a free-standing (010) film of 8 cation layers cut from polar orthorhombic (Pca21) HfO2, polar axis c, with 2 × (O replaced by 2 F) on each face per 26 Å² cell / LDA on r2SCAN+rVV10 geometries (remark: not checked against measurements) / surface energy (mean of both faces, relative to the crystal and free HF and H2O at 0 K) -1.09 J/m2 / energy relative to the bulk monoclinic (P21/c) phase and free HF and H2O at 0 K -175.7 meV per cation / energy of the crystal that it was cut from relative to the bulk monoclinic (P21/c) phase 48.6 meV per cation / energy change from the bare film (per O replaced by 2 F, taking up HF and giving off H2O, negative if favorable) -2.648 eV / magnitude of the difference between its faces' vacuum levels 0.00 eV
slab model of the tetragonal ZrO$_2$ (100) surface (P42/nmc, free-standing, 8 cation layers), planes indexed in a 3.6 × 3.6 × 5.2 Å lattice, strained by +1.5% along both in-plane axes, bare surfaces / HSE06 on r2SCAN+rVV10 geometries (remark: not checked against measurements; it may have no barrier to the lower form; only metastable) / surface energy (mean of both faces, relative to the equally strained crystal) 1.59 J/m2 / energy relative to the bulk monoclinic (P21/c) phase without strain 589.9 meV per cation / magnitude of the difference between its faces' vacuum levels 0.00 eV
a free-standing (111) film of 5 cation layers cut from polar orthorhombic (Pca21) Hf0.5Zr0.5O2, polar axis c, Hf and Zr in alternate planes, at -1.5% biaxial strain, with 1 × (OH⁻ added on the positive face and H⁺ added on the negative face) per 44 Å² cell / r2SCAN+rVV10 (remark: not checked against measurements) / surface energy (mean of both faces, relative to the equally strained crystal and free H2O at 0 K) 1.13 J/m2 / energy relative to the bulk monoclinic (P21/c) phase without strain and free H2O at 0 K 369.7 meV per cation / energy of the equally strained crystal that it was cut from relative to the bulk monoclinic (P21/c) phase without strain 58.1 meV per cation / energy change from the bare film (per pair of charges put on the faces, taking up H2O, negative if favorable) -2.629 eV
vanadium disilicide (VSi$_2$) (P6$_2$22), (10$\bar{1}$2) face, outer planes as cut: VSi/V/VSi/Si at depths of 0.0/0.4/0.8/1.2 Å / RPBE//rev-vdW-DF2 (remark: not checked against measurements) / surface energy (at mid-range chemical potentials) 2.64 J/m2
free-standing (001)-oriented anatase TiO$_2$ film (I41/amd, 2 cation layers thick), bare surfaces / HSE06 on r2SCAN+rVV10 geometries (remark: not checked against measurements) / surface energy (mean of both faces) 1.05 J/m2 / magnitude of the difference between its faces' vacuum levels 0.00 eV